Compound, Space group, System, Theory, Result
CaNi2Si(0001) slab, "P63/mmc, #194", "terminated by Ca over Ni and, on the other side, terminated by Ni over Si", r²SCAN, mean surface energy 1.20 J/m²; mean tensile surface stress averaged over directions 0.5 N/m
Y3SbO7(110) slab, "Cmcm, #63", "terminated by half a plane of O over 2 O and Y and, on the other side, terminated by half a plane of O over 3 O", r²SCAN, mean surface energy 1.32 J/m²; filled surface states above valence top 0.62 eV; empty surface states below conduction bottom 0.57 eV; mean tensile surface stress averaged over directions 1.9 N/m
La2Pd3AuSn2(10-11) slab, "P3m1, #156", terminated by half a plane of Sn over La, r²SCAN, mean surface energy 1.13 J/m²; mean tensile surface stress averaged over directions 1.7 N/m
Ti4ON3(210) slab, "Pm-3m, #221", "terminated by Ti2ON over Ti2N2 and, on the other side, terminated by Ti2N2 over Ti2ON", r²SCAN, mean surface energy 2.11 J/m²; mean tensile surface stress averaged over directions 2.0 N/m
CaZn2Si2, I4/mmm, "(101) surface, ending in Ca over Zn and, on the other side, ending in Zn over Si", r²SCAN, mean surface energy 0.98 J/m²; mean tensile surface stress averaged over directions 1.4 N/m
Sc3RuZn2(100) slab, "P4/mmm, #123", "terminated by 3 Sc over RuZn2 and, on the other side, terminated by RuZn2 over 3 Sc", r²SCAN, mean surface energy 1.81 J/m²; mean tensile surface stress averaged over directions 1.5 N/m
Ti4SnS8(10-11) slab, "R-3m, #166", "terminated by 2 S over Ti2Sn and, on the other side, terminated by 2 S over 2 Ti", r²SCAN, mean surface energy 0.47 J/m²; mean tensile surface stress averaged over directions 0.4 N/m
Ni5P2(0001) slab, "P63cm, #185", "terminated by 3 Ni over P and, on the other side, terminated by 3 Ni over 2 Ni", r²SCAN, mean surface energy 1.73 J/m²; mean tensile surface stress averaged over directions 1.7 N/m
sulvanite-type Cu3NbTe4(111) slab, -, "terminated by Nb over Te and, on the other side, terminated by 3 Cu over 3 Te", r2SCAN+rVV10, mean surface energy 0.73 J/m²; mean tensile surface stress averaged over directions 0.2 N/m
Hf2Pt3, I4/mmm, "(101) surface, ending in Pt over Pt and Hf and, on the other side, ending in Pt over Hf", r²SCAN, mean surface energy 2.32 J/m²; mean tensile surface stress averaged over directions 1.2 N/m
TlFe2S2(041) slab, "Cmcm, #63", "terminated by S over 2 Fe and, on the other side, terminated by Tl over S", r²SCAN, mean surface energy 0.52 J/m²; mean tensile surface stress averaged over directions 0.3 N/m
LaPt3Ga4(100) slab, "P4/mmm, #123", "terminated by LaPtGa2 over Pt2Ga2 and, on the other side, terminated by Pt2Ga2 over LaPtGa2", r²SCAN, mean surface energy 1.19 J/m²; mean tensile surface stress averaged over directions 0.8 N/m
Gd3Sn7, Cmmm, "(001) surface, ending in GdSn4 over Gd2Sn3 and, on the other side, ending in Gd2Sn3 over GdSn4", r²SCAN, mean surface energy 0.91 J/m²; mean tensile surface stress averaged over directions 1.2 N/m
Dy2Sn2O7, Fd-3m, "(211) surface, ending in half a plane of DySnO over O", r²SCAN, mean surface energy 1.97 J/m²; mean tensile surface stress averaged over directions 0.7 N/m
Sr2Au3Si(010) slab, "Pmm2, #25", "terminated by SrAu2 over SrAuSi and, on the other side, terminated by SrAuSi over SrAu2", r²SCAN, mean surface energy 0.90 J/m²; mean tensile surface stress averaged over directions 0.3 N/m
YRh2B2C(101) slab, "I4/mmm, #139", "terminated by Rh over B and, on the other side, terminated by Y over Rh", r²SCAN, mean surface energy 2.19 J/m²; mean tensile surface stress averaged over directions 2.1 N/m